1. 4H-silicon carbide, Nb replacing C, 4H lattice with 1·10²⁰ cm⁻³ Nb_C(k) centers, off-site geometry, +2 charge state, 1 unpaired electron each, ignoring phonon scattering by electrons and holes, average over x, y and z: HSE06 (partly with r2SCAN force constants) + T-matrix and Boltzmann transport (remark: the same calculation in r2SCAN missed its lab check on dopants that give free carriers; the defect's scattering is probably a little low; leaves out scattering by the defect's spin or reorientation; from a small supercell, whose images affect the defect strongly) lattice thermal conductivity at 300 K (with only the defect's force-constant change) 222 W/(m K)